Computed values

PET-OMat-S (machine-learned potential) run on CuZnO2 (P3m1), at 12 GPa finished: enthalpy relative to the Cm structure = -11.62 meV/atom